[a mean-field microkinetic model on optB88-vdW//rev-vdW-DF2 (worse than guessing on published processes)] thermal ALD of Ir on Ir(111) from Ir(CH2CHCHCH2)Cp, then O3, then H2, doses: 10 Pa for 2 s then 100 Pa for 10 s then 100 Pa for 10 s, with 5 s purges (remark: this model missed its lab check; the model has no sink for the precursor's carbon, so any that stays limits growth; no sign that the precursor is stable; near this end, the outcome rests on a by-product's vapour pressure, which is very unsure; near this end, etching may be this functional's error): upper temperature limit of the ALD window (scanned from 50 to 400 °C) = 375 °C
[a mean-field microkinetic model on RPBE//rev-vdW-DF2 (worse than guessing on published processes)] thermal ALD of Rh on Rh(111) from Rh(acac)(CO)2, then H2O2, doses: 10 Pa for 2 s then 100 Pa for 10 s, with 5 s purges, acac: acetylacetonate (remark: this model missed its lab check; the model has no sink for the precursor's carbon, so any that stays limits growth; no sign that the precursor is stable; saturation is unsure, as dense layers rebuild the surface): upper temperature limit of the ALD window (scanned from 50 to 400 °C) = 400 °C